Computed values

methylated amorphous SiO₂ as a model for SiOCH, with 2.8 Si–CH₃ nm⁻² and 1.4 OH nm⁻², bis(2,4-dimethylpentadienyl)ruthenium adsorbed, 1.45 nm² periodic slab model by transition-state theory on ωB97M-V//r2SCAN+rVV10 (remark: not checked against measurements; one patch of a glass that a learned potential made; the slab may have a lower form) → molecular desorption activation energy from the local Arrhenius slope at 250 °C 0.95 eV, base-10 logarithm of the rate constant for desorption of the intact molecule in s⁻¹ at 150 °C 6.7, base-10 logarithm of the rate constant for desorption of the intact molecule in s⁻¹ at 250 °C 8.9, base-10 logarithm of the rate constant for desorption of the intact molecule in s⁻¹ at 350 °C 10.4, base-10 logarithm of the rate constant for desorption of the intact molecule in s⁻¹ at 450 °C 11.4
gaseous Ga(NCO)2, name: bis(isocyanato)gallium by ωB97M-V without VV10//ωB97X-D3(BJ) (remark: not checked against measurements) → orientationally averaged static electronic polarizability 11.5 Å³
fcc Cu(111) / 1 atomic plane of bcc W(110) / fcc Cu(111) junction, lowest layer named first, shared in-plane supercell holding 9:7:9 surface cells, peak strain 1.7%, angle between close-packed rows across the lower interface 7°, across the upper 7°, metal on both sides oriented alike by r2SCAN + Landauer transport (remark: this method missed its lab check on sharp joins of pure metals; an idealized interface) → area-specific resistance 0.764 fΩ m², 1 − T̄ (T̄ = mean electron transmission probability) 46.0 %, Landauer G/A 0.6018 ×10¹⁵ S/m²
interstitial molecular O₂ in amorphous indium zinc oxide (In:Zn = 1:2), void-adjacent site where it sits as triplet O₂ in charge state 0, neither O bonded to a metal by HSE06 (remark: a learned potential made the glass; not checked against measurements, and a related check on crystals missed; one site in one model) → trap depth E_c − E_t (0/-2) 0.63 eV, trap depth E_c − E_t (0/-1) 0.54 eV, trap depth E_c − E_t (-1/-2) 0.72 eV